* MgTi2Pd9 [P4/mmm], neutral Pd vacancy (site 3 of 4), 48-atom cell: r2SCAN mean outward relaxation of the nearest neighbours around the defect -0.059 Å, maximum host-atom displacement 0.089 Å
* lithium bismuth oxide Li₃BiO₄ [P2/c], neutral O vacancy defect (5-fold site), periodic cell with 32 atoms: r2SCAN mean outward relaxation of the nearest neighbours around the defect 0.109 Å, maximum host-atom displacement 0.325 Å
* Ti2Ta3Ge3 [P63/mcm], neutral Ti vacancy, 32-atom cell: r2SCAN mean outward relaxation of the nearest neighbours around the defect -0.074 Å, maximum host-atom displacement 0.089 Å
* La₄AsTe₃ [R3̄m], neutral La vacancy defect (next to 3 As and 3 Te), periodic cell with 32 atoms: r2SCAN mean outward relaxation of the nearest neighbours around the defect 0.041 Å, maximum host-atom displacement 0.104 Å
* potassium thallium selenide KTlSe₂ [I4/mcm], neutral K vacancy defect, periodic cell with 32 atoms: r2SCAN mean outward relaxation of the nearest neighbours around the defect -0.044 Å, maximum host-atom displacement 0.402 Å
* Sc2Co3Pt [P63/mmc], neutral Co-on-Pt antisite, 36-atom cell: PBEsol mean outward relaxation of the nearest neighbours around the defect -0.051 Å, maximum host-atom displacement 0.077 Å
* Y2Sc2Ge2N [I4/mmm], neutral Y-on-Sc antisite, 35-atom cell: r2SCAN mean outward relaxation of the nearest neighbours around the defect 0.104 Å, maximum host-atom displacement 0.105 Å
* palladium zinc arsenide Pd₁₄ZnAs [Amm2], neutral Zn antisite on the Pd site (site 1 of 7), periodic cell with 32 atoms: r2SCAN mean outward relaxation of the nearest neighbours around the defect -0.029 Å, maximum host-atom displacement 0.080 Å